Calculated properties

At the r²SCAN level, La₂Pt₃Si (Pmm2) shows a resistivity times mean free path along worst axis of 24.0 ×10⁻¹⁶ Ω m². According to r²SCAN, Rb2NaDyF6 (Fm-3m) has an electron density of states mass of 0.51 m_e, an effective density of conduction states at 300 K of 9.1e+18 per cm³, a distance to the next conduction band of 1.76 eV, a hole mass of 6.5 m_e, a hole density of states mass of 21 m_e and an effective density of valence states at 300 K of 2.4e+21 per cm³. At the r²SCAN with spin–orbit coupling level, CuFeCr₄Se₄S₄ (F4̄3m) shows a spin magnetisation of 0.31 T. According to r²SCAN, MgRuSi (Pnma) has a nearest neighbours (Ru–Si) of 2.37 Å and a nearest neighbours (Mg–Si) of 2.76 Å. According to r²SCAN+rVV10, Sr2PdSb2 (C2/m) has a formation energy of -1.0 eV per atom. According to r²SCAN, Mg₂AgZn (Pmmm) has an electrons per atom (filled shells, Ag 4d) of 9.9, a band centre from the Fermi level (filled shells, Ag 4d) of -5.52 eV, an electrons per atom (filled shells, Zn 3d) of 10 and a band centre from the Fermi level (filled shells, Zn 3d) of -7.72 eV. At the r²SCAN level, YCoRuSi₂ (I4̄m2) shows a reflectance (450 nm) of 41 %, a reflectance (550 nm) of 44 %, a reflectance (633 nm) of 50 % and a reflectance (650 nm) of 51 %. According to r²SCAN, CsKTeO₃ (P3̄m1) has an electron mass (in the ab plane) of 1.2 m_e and an electron mass (along c) of 4.0 m_e. According to r²SCAN+rVV10, NpOF₄ (I4/m) has an electron mass (along c) of 1.4 m_e. At the r²SCAN level, CeGdPd₂P₂ (P3̄m1) shows a magnetic moment of 1.3 μB per atom. According to r²SCAN, YAg8In3 (P3m1) has an interband ε2 (3 eV) of 6.1 and an interband ε2 (5 eV) of 3.7. According to r²SCAN+rVV10, SrCa₄Te₅ (I4/mmm) has a volume of 33 Å³ per atom.